Calculated properties

crystal & symmetry & case & theory & result \\
\hline
rhombohedral SrMgNiGa & R3m, #160 & (11$\bar{2}$0)-oriented surface, 4.2 Å thick film & DFT (PBEsol) & work function φ 3.30 eV \\
tetragonal Hf$_2$CoN$_2$ & I4/mmm, #139 & - & PET-OMat-S (machine-learned potential) & minimum optical phonon frequency ω$_{min}$ at the Γ point (imaginary modes negative) 121.9 cm⁻¹ \\
ZrNiSi2 & Cmcm & - & DFT-LDA & electronic density of states near the Fermi level (within about 0.4 eV) 0.251 states/eV per atom \\
Ga5AlP5As & P1 & - & r2SCAN meta-GGA & lattice parameter a 3.872 Å; lattice parameter b 6.821 Å; lattice parameter c 10.25 Å \\